Crystal & Case & Functional & Remark & Result \\
\hline
tetragonal (P42/nmc) HfO2 with Er on 6.25% of the cation sites and compensating vacancies on 1.56% of the O sites & clamped to the polar phase's (111) plane at 0% biaxial strain, in its own lowest orientation, one quasi-random Hf30Er2O63 cell & r²SCAN+rVV10 & the tetragonal cell is distorted, and is tetragonal only on average & mean Z* of Er 3.96 e; mean Z* of Hf 5.21 e; mean Z* of O -2.61 e \\
monoclinic ZrO$_{2}$, space group P21/c, doped with erbium (6.25% of cation sites) and containing 1.56% compensating oxygen vacancies & in-plane lattice fixed to the polar phase's (001) plane at 0% biaxial strain, most stable orientation of this phase, one Zr$_{30}$Er$_{2}$O$_{63}$ special quasirandom structure & r²SCAN+rVV10 & - & mean Z* of Er 3.89 e; mean Z* of Zr 5.26 e; mean Z* of O -2.63 e \\
monoclinic ZrO$_{2}$, space group P21/c, doped with erbium (18.8% of cation sites) and containing 4.69% compensating oxygen vacancies & 0 GPa, Zr$_{26}$Er$_{6}$O$_{61}$ quasirandom supercell, single configuration & r²SCAN+rVV10 & - & mean Z* of Er 3.88 e; mean Z* of Zr 5.19 e; mean Z* of O -2.59 e \\
erbium-doped HfO$_{2}$ in the polar Pca2_1 phase, Er on 18.8% of cation sites with compensating V_O on 4.69% of O sites & 0 GPa, Hf$_{26}$Er$_{6}$O$_{61}$ quasirandom supercell, single configuration & r²SCAN+rVV10 & the polar phase is strongly distorted & mean Z* of Er 3.92 e; mean Z* of Hf 5.12 e; mean Z* of O -2.57 e \\
erbium-doped Hf$_{0.5}$Zr$_{0.5}$O$_{2}$ in the polar Pca2_1 phase, Er on 6.25% of cation sites with compensating V_O on 1.56% of O sites & (111) film, 0% epitaxial strain, one Hf$_{15}$Zr$_{15}$Er$_{2}$O$_{63}$ SQS supercell & r²SCAN+rVV10 & - & mean Z* of Er 3.92 e; mean Z* of Hf 5.22 e; mean Z* of Zr 5.30 e; mean Z* of O -2.63 e \\